Ta(NMe2)5 adsorbed on dried amorphous SiO2, with strained, exposed Si and 1.4 free OH per nm², coverage 0.69 per nm², reacted: split into TaC8H24N4 (on O) and C2H6N (on Si), 1 Ta-N bond opened | HSE06-D3//r²SCAN+rVV10 (remark: the same calculation in r2SCAN+rVV10 missed its lab check; one small patch, and a learned potential made the glass; the surface is metastable, as it has a lower form; other products may be lower) | adsorption energy with surface reaction, referenced to the gas-phase molecule (exothermic negative): -4.19 eV
XeF$_{2}$ on the 2×1 reconstructed Si(100) surface terminated by one Cl per dimer atom, coverage 0.85 per nm², reacted: split into Xe (unbound) and 2 × F (on Si), 2 Xe-F bonds opened | r²SCAN+rVV10 (remark: not checked against measurements; other products may be lower) | adsorption energy with surface reaction, referenced to the gas-phase molecule (exothermic negative): -6.37 eV